Computed values

crystal	space group	case	method	remark	overall reaction energy per atom removed [eV]
HfF₄(100) carrying one additional HfF₄ formula unit	-	reaction Hf* + 4 F* + SiH4(g) → HfHF3(g) + SiH3F(g) at the added Hf atom (originally bonded to 6 F), surface area of 1.52 nm² per cell	RPBE//r2SCAN+rVV10	r2SCAN+rVV10 missed its lab check on which materials etch	0.89
InF3(01-12)	-	reaction In* + 3 F* + 2 Hhfac(g) → In vacancy + InF(hfac)2(g) + 2 HF(g) at a top In atom (originally bonded to 6 F), 1.17 nm² cell	r2SCAN+rVV10	this method missed its lab check on which materials etch	3.72
bulk-phase Cu	Fm-3m	etch reaction Cu(s) + 2 Hhfac(g) → Cu(hfac)2(g) + H2(g)	rev-vdW-DF2//r2SCAN+rVV10	only r2SCAN+rVV10 has a lab check's verdict	1.05
Y₂O₃(111) (bixbyite, Ia-3, fluorinated surface, 3.1 F/nm²)	-	reaction Y* + 3 F* + HCOOH(g) → Y vacancy + YF2(HCOO)(g) + HF(g) at a top Y atom (originally bonded to 3 O and 3 F), surface area of 1.94 nm² per cell	HSE06-D3(BJ)//r2SCAN+rVV10	r2SCAN+rVV10 missed its lab check on which materials etch	8.13
clean amorphous Al₂O₃ surface	-	reaction Al* + 3 HCl(g) + 2 PMe3(g) → Al vacancy holding 3 H + AlCl3(PMe3)2(g) at a top Al atom (originally bonded to 3 O), surface area of 1.11 nm² per cell	rev-vdW-DF2//r2SCAN+rVV10	not checked against measurements; one patch of a glass that a learned potential made	-4.18
CoCl₂ bulk	R-3m	etch reaction CoCl2(s) + CO(g) → CoCl2(CO)(g)	rev-vdW-DF2//r2SCAN+rVV10	only r2SCAN+rVV10 has a lab check's verdict; another spin state is close in energy	0.69
non-crystalline AlF₃	-	reaction Al* + 3 F* + 2 C2H6(g) → Al vacancy + AlF(C2H5)2(g) + 2 HF(g) at a top Al atom (originally bonded to 5 F), surface area of 1.39 nm² per cell	HSE06-D3(BJ)//r2SCAN+rVV10	r2SCAN+rVV10 missed its lab check on which materials etch; one site of one small amorphous model	7.67
(100) surface of β-ZrF₄	-	reaction Zr* + 4 F* + 4 Hacac(g) → Zr vacancy + Zr(acac)4(g) + 4 HF(g) at a top Zr atom (originally bonded to 6 F), surface area of 1.54 nm² per cell	r2SCAN+rVV10	this method missed its lab check on which materials etch	3.52